Simulation summary

Calculations on the reaction Al(EtCp)Cl* → AlCl* + (EtCp)* on Al/Ru-terminated RuAl(110) with harmonic transition-state theory on RPBE//rev-vdW-DF2 yield a log10(k_rev/s⁻¹) at 300 °C, per site at unit coverages of 7.8. Calculations on the reaction SiCl3N(C(CH3)(NCH3))(CH3)* → SiCl2N(C(CH3)(NCH3))(CH3)* + Cl* on Sc/Si-terminated ScSi(010) (axes c < a < b) with harmonic transition-state theory on RPBE//rev-vdW-DF2 (remark: no saddle, as the path falls straight to the products; a reactant or product has no intact minimum) yield a log10(k_rev/s⁻¹) at 300 °C, per site at unit coverages of -7.7. With harmonic transition-state theory on RPBE//rev-vdW-DF2, we obtain for the reaction CH3CH2OH* → CH3CH2O* + H* on Mo(110) precovered with 10.7 O per nm² (1.12 nm² cell) (remark: the layer rearranges into a lower form than its reference; the layer has a lower arrangement that the search missed) a log10(k_rev/s⁻¹) at 300 °C, per site at unit coverages of -1.1. With harmonic transition-state theory on rev-vdW-DF2, we obtain for the reaction CHNH* → CH* + NH* on the Al/Ni termination of NiAl(110) precovered by Al(CH3) at 5.3 per nm² (supercell area of 0.94 nm²) (remark: this method missed its lab check on clean surfaces' barriers; an adsorbed state may be short-lived) a log10(k_rev/s⁻¹) at 300 °C, per site at unit coverages of 1.6. Calculations on Si3H8* → SiH3SiH2* + SiH3* over CoSi(100) terminated by Co and Si, Cl precoverage 8.5 nm⁻² (supercell area of 1.17 nm²) with harmonic transition-state theory on rev-vdW-DF2 (remark: this method missed its lab check on clean surfaces' barriers; the surface itself rearranges; the layer rearranges into a higher form than its reference, and a lower one may exist; no saddle, and the path may rise further) yield a log10(k_rev/s⁻¹) at 300 °C, per site at unit coverages of 1.9. With harmonic transition-state theory on r²SCAN+rVV10//rev-vdW-DF2, we obtain for Si3H8* → SiH3SiH2SiH2* + H* on I-precovered, Si-terminated TaSi2(10-12) (6.5 I/nm²) (supercell area of 1.53 nm²) (remark: the same calculation in rev-vdW-DF2 missed its lab check on clean surfaces' barriers; the surface itself rearranges; an adsorbed state may be short-lived; the search may have missed a lower arrangement of the layer; the barrier may be far too high, as the top wasn't joined to the reactant; no saddle, as the path falls straight to the products; further bonds break past the saddle) a log10(k_rev/s⁻¹) at 300 °C, per site at unit coverages of 6.7. With harmonic transition-state theory on r²SCAN+rVV10//rev-vdW-DF2, we obtain for I-I bond scission in adsorbed I2 to give 2 I* on W(110) (remark: the same calculation in rev-vdW-DF2 missed its lab check on barriers; no saddle, as the path falls straight to the products; a reactant or product has no intact minimum) a log10(k_rev/s⁻¹) at 300 °C, per site at unit coverages of -13.9. Calculations on CH3CH2I(ads) → CH3CHI(ads) + H(ads) on acetylacetonate-covered Ir(111) (3.1 ligands/nm²) (1.61 nm² cell, acac: acetylacetonate) with harmonic transition-state theory on rev-vdW-DF2 (remark: this method missed its lab check on clean surfaces' barriers; the layer rearranges into a higher form than its reference, and a lower one may exist; the layer rearranges into a lower form than its reference; the layer has a lower arrangement that the search missed; the search may have missed a lower arrangement of the layer) yield a log10(k_rev/s⁻¹) at 300 °C, per site at unit coverages of 1.8.